DFT results

Crystal	Space group	Case	Functional	Result
ordered In$_{0.5}$Al$_{0.5}$N	Pmc2$_1$	-2.4% (010) biaxial strain	DFT (r2SCAN)	length of lattice vector a 3.215 Å; length of lattice vector b 5.881 Å; lattice parameter c 5.245 Å; density 5.687 g/cm^3; ⟨d$_{NN}$⟩ 1.937 Å; minimum first-shell distance around In 2.117 Å
ordered Sn$_{0.3}$Si$_{0.7}$	I$\bar{4}$m2	uniaxial strain ∥ [110]: -1.5%	DFT (r2SCAN)	length of lattice vector a 4.038 Å; lattice parameter c 29.29 Å; density 3.845 g/cm^3; ⟨d$_{NN}$⟩ 2.465 Å; minimum first-shell distance around Sn 2.557 Å; d$_{max}$ from Sn to its first coordination shell 2.737 Å
Hf4C3N	Cmmm	-	DFT (r2SCAN)	length of lattice vector a 6.526 Å; length of lattice vector b 9.227 Å; lattice parameter c 3.262 Å; density 12.92 g/cm^3; ⟨d$_{NN}$⟩ 2.302 Å
Ca$_3$S$_2$Te	P$\bar{3}$m1	-1.5% (0001) biaxial strain	DFT (r2SCAN)	length of lattice vector a 4.121 Å; lattice parameter c 10.44 Å; density 3.374 g/cm^3; ⟨d$_{NN}$⟩ 2.913 Å; minimum first-shell distance around Te 3.095 Å; d$_{max}$ from Te to its first coordination shell 3.095 Å